We ran harmonic transition-state theory on optB88-vdW//rev-vdW-DF2 on CCHCCHO(a) → CCHCCO(a) + H(a) on the Ru(10$\bar{1}$5) facet (remark: the same calculation in rev-vdW-DF2 missed its lab check on barriers) and found that its lg(k$_{fwd}$/s⁻¹) at 200 °C is 2.6, its lg(k$_{fwd}$/s⁻¹) at 300 °C is 4.4, its lg(k$_{fwd}$/s⁻¹) at 400 °C is 5.7 and its log10 of the site-normalized backward rate constant in s⁻¹ at unit coverages, 300 °C is 4.4.